compound & symmetry & system & functional & remark & result \\
\hline
Ge & Fd-3m & ordered alloy with S on 1 of 16 Ge sites, neutral Ge15S cell of symmetry F-43m, in shear on (111) along [11-2], other stresses relaxed & r2SCAN & - & change in volume when sheared to 21% strain -1.8 %; change in volume when sheared to 24.5% strain -2.2 %; change in volume when sheared to 26.2% strain -2.5 %; change in volume when sheared to 28% strain -2.7 %; change in volume when sheared to 29.8% strain -3.1 %; change in volume when sheared to 31.5% strain -3.5 % \\
TiSi2 & Cmcm & C49 structure, axes a < c < b, in shear on (010) along [001], other stresses relaxed & r2SCAN & - & change in volume when sheared to 18.5% strain 4.1 %; change in volume when sheared to 19.2% strain 4.4 %; change in volume when sheared to 20.1% strain 4.7 %; change in volume when sheared to 21% strain 5.1 % \\
tantalum trialuminide (TaAl$_3$) & I4/mmm, No. 139 & D0₂₂, [001] uniaxial compression, all other stress components zero & r2SCAN & - & change in volume when compressed to 12% strain -5.8 %; change in volume when compressed to 14% strain -5.7 %; change in volume when compressed to 15% strain -5.5 %; change in volume when compressed to 16% strain -5.3 % \\
ZnSe & F-43m & in shear on (111) along [1-10], other stresses relaxed & r2SCAN & - & change in volume when sheared to 1.4% strain 0.0 %; change in volume when sheared to 3.5% strain 0.0 %; change in volume when sheared to 7% strain -0.1 %; change in volume when sheared to 10.5% strain -0.3 %; change in volume when sheared to 14% strain -0.5 %; change in volume when sheared to 17.5% strain -0.8 % \\
P & Cmce & black-phosphorus-type structure, axes a < c < b, in tension along [100], other stresses relaxed & r2SCAN+rVV10 & - & volume strain ε$_V$ in tension at ε = 1% 0.1 %; volume strain ε$_V$ in tension at ε = 2.5% 0.1 %; volume strain ε$_V$ in tension at ε = 5% -0.3 %; volume strain ε$_V$ in tension at ε = 7.5% -1.3 %; volume strain ε$_V$ in tension at ε = 10% -2.4 %; volume strain ε$_V$ in tension at ε = 12.5% -3.2 % \\
NiAl & Pm-3m & in shear on (001) along [100], other stresses relaxed & r2SCAN & past the first instability in r2SCAN & change in volume when sheared to 19.2% strain 3.1 %; change in volume when sheared to 21% strain 3.7 %; change in volume when sheared to 22.3% strain 4.1 %; change in volume when sheared to 24.5% strain 4.9 %; change in volume when sheared to 28% strain 5.9 % \\